RPBE + transition-state theory with a kT/h prefactor gives a Si dangling bond (backed by three Si, a centre of the Pb family) near the interface of HfO₂-on-SiO₂ double layer on Si(110) (0.8 Å into the Si from interface 4, the lower (110) face of Si against SiO2, total charge 0, reaction: Si• + H2 → Si-H + H) (remark: one path at one site in one model; the released atom ends up bonded, not free; the same calculation in HSE06 missed its lab check) a base-10 logarithm of the zero-point-corrected forward rate in s⁻¹ at 125 °C of 8.0, a base-10 logarithm of the zero-point-corrected forward rate in s⁻¹ at 400 °C of 10.2, a log10(k_rev/s⁻¹) with zero-point energy correction at 125 °C of 8.9 and a log10(k_rev/s⁻¹) with zero-point energy correction at 400 °C of 10.8. RPBE + transition-state theory with a kT/h prefactor predicts that a Si dangling bond (backed by two Si and one O) near the interface of HfO2 on Si(001) (0.4 Å into the Si from interface 1, the upper (001) face of Si against HfO2, total charge 0, reaction: Si-H + H′2 → Si-H′ + HH′) (remark: one path at one site in one model; the same calculation in HSE06 missed its lab check) has a base-10 logarithm of the zero-point-corrected forward rate in s⁻¹ at 125 °C of -11.4 and a base-10 logarithm of the zero-point-corrected forward rate in s⁻¹ at 400 °C of -1.3. r2SCAN + transition-state theory with a kT/h prefactor gives a Si dangling bond (backed by two O and one Si) near the interface of SiO2 on Si(111) (1.4 Å into the amorphous SiO2 from interface 1, total charge -1, reaction: Si-H + H in a bond of the channel → bare Si + H2) (remark: one path at one site in one model; the bonds that change differ from those named; a lower spin state wasn't relaxed; the same calculation in HSE06 missed its lab check) a base-10 logarithm of the zero-point-corrected forward rate in s⁻¹ at 125 °C of -5.1 and a base-10 logarithm of the zero-point-corrected forward rate in s⁻¹ at 400 °C of 2.5. LC-ωPBE + transition-state theory with a kT/h prefactor predicts that a threefold-coordinated C atom (Si_3≡C•) near the interface of SiO₂ on polar 4H-SiC faces (0.8 Å into the 4H-SiC from interface 2, the C face, (000-1), of 4H-SiC against SiO2, total charge 0, reaction: C• + H2S → C-SH + H) (remark: one path at one site in one model; the bonds that change differ from those named; not checked against measurements) has a base-10 logarithm of the zero-point-corrected forward rate in s⁻¹ at 125 °C of -13.1 and a base-10 logarithm of the zero-point-corrected forward rate in s⁻¹ at 400 °C of -2.2. r2SCAN + transition-state theory with a kT/h prefactor gives a Si dangling bond (backed by three O) near the interface of SiO2 on Si0.75Ge0.25(110) strained to Si (4.3 Å into the amorphous SiO2 from interface 2, total charge 0, reaction: Si-Cl + H2O → Si-OH + HCl) (remark: one path at one site in one model; an end point may not be fully relaxed; not checked against measurements) a base-10 logarithm of the zero-point-corrected forward rate in s⁻¹ at 125 °C of 0.5, a base-10 logarithm of the zero-point-corrected forward rate in s⁻¹ at 400 °C of 5.8, a log10(k_rev/s⁻¹) with zero-point energy correction at 125 °C of 5.3 and a log10(k_rev/s⁻¹) with zero-point energy correction at 400 °C of 8.7. HISS + transition-state theory with a kT/h prefactor predicts that an N vacancy near the interface of Si₃N₄ on the polar faces of Al₀.₂₅Ga₀.₇₅N (5.3 Å into the amorphous Si3N4 from interface 2, the N face, (000-1), of Al0.25Ga0.75N against Si3N4, total charge +2, reaction: H in the N vacancy → the vacancy + H on a nearby anion) (remark: one path at one site in one model; a route with other bond changes is lower; not checked against measurements) has a base-10 logarithm of the zero-point-corrected forward rate in s⁻¹ at 125 °C of -9.5 and a base-10 logarithm of the zero-point-corrected forward rate in s⁻¹ at 400 °C of -0.1. r2SCAN + transition-state theory with a kT/h prefactor gives a missing oxygen atom near the interface of o-HfO₂(100) on a-SiO₂ (5.0 Å into the amorphous SiO2 from interface 1, total charge +1, reaction: Si-H-Si → Si-Si + H on a nearby anion) (remark: one path at one site in one model; may include a change elsewhere in the stack; not checked against measurements) a base-10 logarithm of the zero-point-corrected forward rate in s⁻¹ at 125 °C of -5.6 and a base-10 logarithm of the zero-point-corrected forward rate in s⁻¹ at 400 °C of 2.2. RPBE + transition-state theory with a kT/h prefactor gives an O vacancy near the interface of Al2SiO5 on GaN(0001) (2.4 Å into the amorphous Al2SiO5 from interface 1, the Ga face, (0001), of GaN against Al2SiO5, total charge 0, reaction: Si-Si + H2 → Si-H + H-Si) (remark: one path at one site in one model; the reactants have a lower arrangement; not checked against measurements) a base-10 logarithm of the zero-point-corrected forward rate in s⁻¹ at 125 °C of 7.4 and a base-10 logarithm of the zero-point-corrected forward rate in s⁻¹ at 400 °C of 9.9. HSE06 + transition-state theory with a kT/h prefactor gives a Ge dangling bond with three Ge back-bonds in the near-interface region of Ge(001) covered by GeO₂ (1.5 Å into the Ge from interface 2, total charge 0, reaction: Ge• + HF → Ge-F + H) (remark: one path at one site in one model; the released atom ends up bonded, not free; not checked against measurements) a base-10 logarithm of the zero-point-corrected forward rate in s⁻¹ at 125 °C of -5.2, a base-10 logarithm of the zero-point-corrected forward rate in s⁻¹ at 400 °C of 2.4, a log10(k_rev/s⁻¹) with zero-point energy correction at 125 °C of 8.4 and a log10(k_rev/s⁻¹) with zero-point energy correction at 400 °C of 10.5. r2SCAN+rVV10 + transition-state theory with a kT/h prefactor predicts that a regular Si-O bond near the interface of SiO₂-covered Si₀.₅Ge₀.₅(001) strained to the Si lattice constant (0.6 Å into the Si0.5Ge0.5 from interface 1, total charge 0, reaction: Si-O + NH3 → Si-NH2 + H-O) (remark: one path at one site in one model; the bonds that change differ from those named; more than one step, with one saddle converged; not checked against measurements) has a base-10 logarithm of the zero-point-corrected forward rate in s⁻¹ at 125 °C of -7.4 and a base-10 logarithm of the zero-point-corrected forward rate in s⁻¹ at 400 °C of 1.1. HSE06 + transition-state theory with a kT/h prefactor gives Si dangling bond with two Si and one O back bonds near the Si(001)/Al₂O₃ interface (0.6 Å into the Si from interface 1, the upper (001) face of Si against Al2O3, total charge -1, reaction: Si-H → H in one of that atom's back bonds) (remark: one path at one site in one model; a carrier stays in the bands, so the reacting atoms have another charge; this method missed its lab check) a base-10 logarithm of the zero-point-corrected forward rate in s⁻¹ at 125 °C of -12.5 and a base-10 logarithm of the zero-point-corrected forward rate in s⁻¹ at 400 °C of -1.9. r2SCAN+rVV10 + transition-state theory with a kT/h prefactor predicts that an O vacancy near the interface of HfO2/SiO2 on Si0.75Ge0.25(001) strained to Si (2.6 Å into the amorphous SiO2 from interface 1, the upper (001) face of Si0.75Ge0.25 against SiO2, total charge 0, reaction: among the atoms of Si-Si + H2O, a step that breaks Si-H and O-H and forms Si-H and O-H) (remark: one path at one site in one model; a more direct path may be much lower; not checked against measurements) has a base-10 logarithm of the zero-point-corrected forward rate in s⁻¹ at 125 °C of -25.0, a base-10 logarithm of the zero-point-corrected forward rate in s⁻¹ at 400 °C of -9.3, a log10(k_rev/s⁻¹) with zero-point energy correction at 125 °C of -24.9 and a log10(k_rev/s⁻¹) with zero-point energy correction at 400 °C of -9.2.